- LuVO4 (C2/c), Y substituting for V, 1 in 4: vdW-DF-C09 (remark: doubtful) computed largest gap near EF 1.909 eV; vs experiment: undoped LuVO4 (I41/amd): band gap = 3.8 eV (single crystal)
- Rb2TeO2F4 (I4/m): HISS computed largest gap near EF 6.349 eV, computed E_gap (HOMO-LUMO) 6.349 eV
- Ga2LaSr (010) (P2_1/m, monoclinic), 8.7 Å film: r²SCAN E_surf 0.90 J/m2
- GaIn5N6 (Cm, monoclinic), oxygen at the nitrogen position (ON) (site 6 of 6), 5.56% O: HSE06 computed largest gap near EF 0.660 eV, computed E_gap (HOMO-LUMO) 0.000 eV
- Bi2Sb2S3Se3 (Pmc21), sheet, 1 layer: PBEsol computed smallest direct gap 1.002 eV
- TiSc3N4 (Cmmm, orthorhombic), neutral titanium antisite on the scandium site (TiSc) (site 1 of 2), 32-atom cell: HSE06 electronic DOS in a window of about ±0.4 eV centered on the Fermi energy 0.174 states/eV per atom
- In8Mg4Ba (C2/m, monoclinic), neutral indium self-interstitial (In_i), 26-atom cell: GAM (remark: doubtful) electronic DOS in a window of about ±0.4 eV centered on the Fermi energy 0.412 states/eV per atom
- Cu2PdY3 (110) (P4/mmm, tetragonal), 9.7 Å film: r²SCAN E_surf 1.13 J/m2